## hcp Co, strained +3% in shear between [1-100] and [0001]
HSE06 hybrid DFT results
remark: doubtful: it relaxed to a cell whose proportions differ from the given one's by over 8%
total magnetic moment per atom: 2.14 μB per atom
observed: unstrained Co (P63/mmc): saturation moment per atom = 1.72 μB (bulk)

## MnRhPtAl (F-43m)
r2SCAN+rVV10 results
total magnetic moment per atom: 1.23 μB per atom

## CaMgAgEu (F-43m)
DFT (PBEsol) results
remark: not the ground state
total magnetic moment per atom: 1.80 μB per atom

## YFe$_{2}$S$_{3}$ (P-3m1, No. 164)
TM results
remark: not the ground state
total magnetic moment per atom: 1.15 μB per atom

## NbMoSi$_{4}$C$_{6}$ (P3m1, No. 156)
LAK results
total magnetic moment per atom: 0.07 μB per atom

## orthorhombic CuGeO$_{3}$, -1.5% axial strain along [010] at fixed cross-section
HSE06+D3(BJ) results
remark: not the ground state
total magnetic moment per atom: 0.20 μB per atom

## CrMn$_{2}$Pt (P4/mmm, No. 123)
DFT (PBEsol) results
remark: doubtful
total magnetic moment per atom: 0.47 μB per atom

## NiCoAl (Cmcm, No. 63)
r2SCAN meta-GGA results
total magnetic moment per atom: 0.58 μB per atom